r2SCAN+rVV10//rev-vdW-DF2 gives HCOOH* dissociation to HCO* + OH* on Ru(0001) with 0.6 p-cymene/nm² preadsorbed (1.59 nm² cell, cymene: p-cymene) (remark: the same calculation in rev-vdW-DF2 missed its lab check on clean surfaces' barriers) an activation barrier relative to the adsorbed reactant of 0.25 eV.